First-principles data

With HSE06, we obtain for the (112̄0) surface plane of Pd₂CuAl₃ in P3̄m1, trigonal (8.5 Å film) a WF of 4.81 eV. With HISS, we obtain for a neutral vacancy on the chlorine sublattice (V_{Cl}) in a sheet of CoFCl (36-atom cell) (remark: doubtful) an ionization potential of 5.29 eV. With PET-OMat-S (machine-learned potential), we obtain for Zr3Au2Zn4 in C2/m (remark: without LO-TO splitting) a highest optical phonon frequency at Γ of 203 cm-1. With PBEsol, we obtain for Zn substituting for Cu in sulvanite-type Cu3VTe4 in P-43m (1 in 12) a total magnetization of the cell of 1 Bohr magnetons and a maximum site-projected spin moment of 0.616 Bohr magnetons. With LDA, we obtain for a neutral silicon interstitial (Siᵢ) in BaCu₂Si in Pmmn, orthorhombic (32-atom cell, from the pure elements) (remark: doubtful: it includes the strain energy of another functional's geometry) an energy of formation of 0.56 eV. Calculations on a neutral Sc vacancy (site 2 of 2) in LiSc2BiO6 in R3 (40-atom cell) with EV93 yield a total magnetization of the cell of 2.994 Bohr magnetons and a maximum site-projected spin moment of 0.554 Bohr magnetons. With PBEsol, we obtain for sulfur incorporated on the iodine sublattice (S_{I}) (next to 4 K and 2 Na) in K₃Na₂I₅ in Immm, orthorhombic (1 in 15) a substitution energy of 2.78 eV. Calculations on MgLa₂N₂ in I4/mmm, tetragonal with PET-OMat-S (machine-learned potential) (remark: without LO-TO splitting) yield a highest optical phonon frequency at Γ of 339 cm-1. With PBEsol, we obtain for the (110) surface plane of GdPtSi in I4₁md, tetragonal (4.3 Å film) a D(E) averaged from about 0.2 eV below to about 0.2 eV above EF of 1.539 states/eV per atom, a spin polarization near the Fermi level of -42.97 % and a maximum site-projected spin moment of 6.912 Bohr magnetons. Calculations on the (010) surface plane of Mn₂TiS₄ in Cm, monoclinic (6.4 Å film) with LDA yield a D(E) averaged from about 0.2 eV below to about 0.2 eV above EF of 0.657 states/eV per atom, a spin polarization near the Fermi level of -18.56 % and a maximum site-projected spin moment of 2.983 Bohr magnetons. With r2SCAN, we obtain for the (001) surface plane of Hf₄NbN₄ in I4/m, tetragonal (4.5 Å film) a calculated band gap of 0.00 eV. Calculations on Ag3Al in P-6m2 with PET-OMat-S (machine-learned potential) yield a mean atomic volume of 17.3 A^3/atom.